Computed values

We ran ωB97M-V/C-PCM//B3LYP-D4 on the aqueous cleavage of the Al-O bond of Al(OH)2(H2O)-OSi(OH)3 (a cluster model of a silicate of Al) by two HF (3 additional explicit water molecules, 1 M preassociated etchant, incoming ligand binds to the metal first) (remark: this method missed its lab check; includes the metal's uptake of water; the metal may hold too few waters; forms with a further bridge, which can be much lower, were left out) and found that its Gibbs energy of the reactant complex relative to the separated reactants (25 °C) is -35.8 kJ/mol and its Gibbs energy of the first intermediate relative to the separated reactants (with the bond whole and a new group other than water on the metal, 25 °C) is -81.8 kJ/mol. When F⁻-induced Ti–O bond scission in the TiO2 model cluster Ti(OH)3-OTi(OH)3 in water (1 M etchant, no further explicit water, pathway beginning with the metal binding the incoming group) is calculated with LC-ωPBE-D3(BJ)/SMD//B3LYP-D4 (remark: this method missed its lab check; includes the metal's uptake of water; the metal may hold too few waters; with so few waters the separated reactants lie too high, so the etchant seems too reactive; forms with a further bridge, which can be much lower, were left out), the Gibbs energy of the reactant complex relative to the separated reactants (25 °C) is -66.2 kJ/mol, the Gibbs energy of the first transition state relative to the separated reactants (Ti-F forms, 25 °C) is -45.5 kJ/mol, the Gibbs energy of the intermediate relative to the separated reactants (with the bond whole and a new group other than water on the metal, 25 °C) is -87.4 kJ/mol, the Gibbs energy of the second transition state relative to the separated reactants (Ti-O breaks, 25 °C) is -40.2 kJ/mol and the Gibbs energy of the product complex relative to the separated reactants (25 °C) is -61.7 kJ/mol.